Calculated properties

At the HISS+SOC level, Cd4MgS3Te2 (R3m, no. 160) shows an electron effective mass of 0.17 mₑ.